1. the aqueous cleavage of the Ga-Sb bond of Ga(OH)2(H2O)-SbH2 (a cluster model of GaSb) by HF, 3 further explicit waters, etchant at 1 mol/L, an alternative to the lowest path found, direct path with no adduct: ωB97M-V/C-PCM//B3LYP-D4 (remark: this method missed its lab check; the metal has fewer neighbors than in many solids, so may react far more easily than its film; the metal may hold too few waters; ωB97M-V's barriers on metals are below measured ones) maximum Gibbs energy rise from the reactants or any minimum to a later transition state at 25 °C 153.8 kJ mol⁻¹